DFT results

Within RPBE on rescaled rev-vdW-DF2 geometries, the C_W defect 5.1 Å beneath the Si-terminated surface of tetragonal WSi2(112) (C moves off-site on relaxation) (remark: the same calculation in rev-vdW-DF2 missed its lab check on pure metals; metastable, as a structure with a displaced host atom lies lower) is found to have a ΔE_f(C_W) vs. CH4(g) − 2 H2(g) and solid W of 6.61 eV.